Simulation summary

lone Cu adatom on an Zr-doped Cu(100) surface (1/4 of top-layer sites substituted) by transition-state theory on PBEsol with r²SCAN+rVV10's prefactor (remark: not checked against measurements; the adatom is metastable, as it's lower once it enters or rearranges the surface; the adatom is partly embedded, or the surface buckles under it; the added element's arrangement is assumed; the prefactor is assumed, and may be tenfold off) -> adatom-surface atom exchange rate per path at 25 °C 1.1e+08 s⁻¹, adatom-surface atom exchange rate per path at 100 °C 1e+09 s⁻¹, adatom-surface atom exchange rate per path at 250 °C 1.3e+10 s⁻¹, adatom-surface atom exchange rate per path at 400 °C 5.2e+10 s⁻¹
lone Zr ad-atom on Al(100) by transition-state theory on PBEsol with r²SCAN+rVV10's prefactor (remark: the same calculation in r2SCAN+rVV10 missed its lab check on barriers; the prefactor is assumed, and may be tenfold off) -> adatom-surface atom exchange rate per path at 25 °C 1.8e+09 s⁻¹, adatom-surface atom exchange rate per path at 100 °C 8.2e+09 s⁻¹, adatom-surface atom exchange rate per path at 250 °C 4.6e+10 s⁻¹, adatom-surface atom exchange rate per path at 400 °C 1.2e+11 s⁻¹